Calculated properties

Crystal	Symmetry	Method	Result
orthorhombic La1 Mg1 Rb1 Se3	Cmcm	r²SCAN+rVV10	⟨V_Bader⟩(Rb) 29.7 Å3; ⟨V_Bader⟩(La) 22.1 Å3; ⟨V_Bader⟩(Mg) 6.6 Å3; ⟨V_Bader⟩(Se) 44.1 Å3
BaCaAg10	Pmmm	r²SCAN	5d-projected local density of states at the Fermi level per eV per barium atom 0.75; 3d-projected local density of states at the Fermi level per eV per calcium atom 0.40; 4d-projected local density of states at the Fermi level per eV per silver atom 0.044
Tl2CaCl3F	Immm	r²SCAN+rVV10	electron effective mass m* 0.52 mₑ
tetragonal In1 Sn3 Zr12	P4/mmm	r²SCAN	DOS at E_F 0.81 per eV per atom
rhombohedral ZrBr (zirconium(I) bromide)	R-3m	r²SCAN+rVV10	solar energy absorption of an opaque layer 65 %; VLT (10 nm film) 43 %; width of the hyperbolic frequency range 0.00 eV; average interband ε₂ between 800 and 2500 nm 6.4
monoclinic Co1 Mg1 O6 Sr3	C2/c	r²SCAN+U	C44 64.6 GPa; C55 95.5 GPa; C66 62.9 GPa; C15 23.6 GPa; C25 -14.0 GPa; C35 -2.8 GPa
hexagonal N2 S1 Sb1 Ti4	P-6m2	r²SCAN	formation energy -1.5 eV/atom
triclinic CaMnP2O7 (calcium manganese diphosphate)	P-1	r²SCAN+U	net spin moment 0.0 μB per atom